Calculated properties

Formula; Symmetry; Functional; Result
Ca4Ni4Ge3; No. 63; r2SCAN meta-GGA; average volume per atom 19.2 Å^3/atom
LaNiPtAl2; No. 129; r2SCAN meta-GGA; "bare conduction-electron plasma energy Ep 4.19 eV; minimum unscreened ħω_p over polarizations 2.67 eV; lowest bulk plasmon energy 13.89 eV; −Re(ε)/Im(ε) at a wavelength of 633 nm 0.46; percentage of solar radiation absorbed by an opaque slab 38 %; VLT (10 nm film) 34 %"
Y3RhSi2; No. 62; r2SCAN meta-GGA; "Y 4d orbital occupancy per atom 2.0; centroid of the occupied Y 4d PDOS (EF = 0) -2.02 eV; Rh 4d orbital occupancy per atom 8.4; centroid of the occupied Rh 4d PDOS (EF = 0) -2.76 eV; Si 3p orbital occupancy per atom 3.2; centroid of the occupied Si 3p PDOS (EF = 0) -2.18 eV"
BiZnF5; No. 14; r2SCAN meta-GGA; "absolute value of the nuclear quadrupole coupling constant of zinc 13.1 MHz; frequency of the uppermost Zn NQR line 3.77 MHz"